Computed values

Calculations on orthorhombic GeMoSi (space group Fmm2, orthorhombic) with r2SCAN meta-GGA yield a lattice constant a of 4.614 Å, a lattice constant b of 13.85 Å, a c of 7.997 Å, a density ρ of 7.671 g/cc, an average nearest-neighbor distance of 2.609 Å and an average distance from Mo to its 10 nearest neighbors of 2.659 Å.
With SevenNet-0 (machine-learned potential), we obtain for monoclinic Ge3Mg8O16Si (space group Pm, monoclinic) a bulk modulus B of 112 GPa.
With r2SCAN meta-GGA, we obtain for a neutral vacant Cs site (Va_Cs) in tetragonal cesium manganese arsenide (CsMnAs) (space group P4/nmm, tetragonal) (24-atom supercell) (remark: doubtful: this method may have relaxed the cell to another structure than the given one) a DOS within ~0.4 eV of EF of 0.485 states/eV per atom.
With r2SCAN+rVV10, we obtain for a neutral As-on-Ga antisite (site 4 of 6) in Ga6NPAs4 (space group Cm) (36-atom cell, from the pure elements) a defect formation energy of 1.73 eV.